Calculated properties

Within rev-vdW-DF2, solid Zr(C20H29)(C7H7) (C20H29 has SMILES c1c(C2CCCC2)c[c-](C2CCCC2)c1C1CCCC1, C7H7 has SMILES C1=CC=C[CH-]C=C1) (molecular crystal, space group Pna21, 8 formula units per primitive cell, an ordered model of a disordered crystal) is found to have a Zr-C bond length (avg.) of 2.414 Å, a shortest intermolecular d(C···H) of 2.53 Å, a shortest intermolecular hydrogen–hydrogen contact distance of 2.10 Å and a shortest intermolecular carbon–carbon contact distance of 3.43 Å.